{"compound": "amorphous oxide of Ga and Zn in the atomic ratio 1:5", "system": "H atom (neighbours Zn at 1.63 Å (which has 3 O), Zn at 1.71 Å (3 O); nearest O at 2.49 and 2.79 Å) at an O vacancy holding one H (charge 0; as H on metal; the missing O was bonded to 5 Zn; nearest metals Zn at 2.0 Å, Zn at 2.2 Å, Zn at 2.2 Å, Zn at 2.4 Å and Zn at 2.5 Å)", "method": "DFT-r2SCAN", "remark": "not checked against measurements; a learned potential made the glass; it may ionize in a larger cell; this form is never the stable one in HSE06", "isotropic hyperfine constant A_iso of ¹H [MHz]": 49.5, "principal value of A(¹H) with the smallest magnitude [MHz]": 46.9, "¹H A-tensor principal value (middle by absolute value) [MHz]": 47.2, "¹H hyperfine interaction along the principal axis of strongest coupling [MHz]": 54.4}
{"compound": "am-Ga2O3", "system": "H atom (neighbours Ga at 1.56 Å (which has 3 O); nearest O at 2.79 and 2.85 Å) at an O vacancy holding one H (charge 0; as H on metal; the missing O was bonded to 3 Ga; nearest metals Ga at 1.9 Å, Ga at 2.1 Å, Ga at 2.3 Å, Ga at 3.1 Å and Ga at 3.1 Å)", "method": "LAK on r2SCAN geometries", "remark": "not checked against measurements; a learned potential made the glass; this form is never the stable one in HSE06", "isotropic hyperfine constant A_iso of ¹H [MHz]": 8.9, "principal value of A(¹H) with the smallest magnitude [MHz]": 1.0, "¹H A-tensor principal value (middle by absolute value) [MHz]": 2.3, "¹H hyperfine interaction along the principal axis of strongest coupling [MHz]": 23.3}